DFT results

## Sc4CdZnO8 (F-43m)
TM results
calculated maximum bandgap in the neighbourhood of the Fermi energy: 3.097 eV
calculated highest occupied to lowest unoccupied eigenvalue gap: 3.097 eV

## La3Y12Sc (P4/mmm), Ba incorporated on the La sublattice (site 2 of 2), 1 out of 6
PET-OMat-S (machine-learned potential) results
ΔE_sub: 0.82 eV